Simulation summary

Al₂GaV₅ (I4/mmm) by HSE06 -> calculated E_gap 0.00 eV
C₃N₄Zr₈ (C2/m), neutral carbon-on-nitrogen antisite defect (site 3 of 3), 30-atom supercell by HSE06 -> density of states N(E) averaged over approximately EF ± 0.4 eV 0.184 states/eV per atom
TiNb2WC2 (Pm), neutral Ti interstitial, 24-atom cell, from the pure elements by SevenNet-0 (machine-learned potential) -> formation enthalpy 3.64 eV
Co2Al5 (P63/mmc), Ir substituting for Co (12-fold site), 1 in 8 by r2SCAN -> substitutional energy -1.37 eV
Cl₂F₂Fr₂Hg (I4/mmm), (100)-oriented surface, 5.0-Å-thick slab by PBEsol -> calculated minimum direct band gap 3.426 eV
Be₂La₂O₅ (C2/c), neutral interstitial hydrogen atom, 36-atom simulation cell, with respect to the elemental phases by r2SCAN -> formation enthalpy 2.15 eV
C₅OTi₆ (C2/m) by PBEsol+DMFT -> largest screened d-shell local moment in the paramagnetic phase 0.028 Bohr magnetons, largest equal-time local magnetic moment of any d shell 1.495 Bohr magnetons, quasiparticle mass enhancement factor m*/mb 1.099
Cu3Au-type Ni₃Sn, zirconium dopant on a nickel site, sublattice concentration 1/24 by mBEEF -> density of states N(E) averaged over approximately EF ± 0.4 eV 0.644 states/eV per atom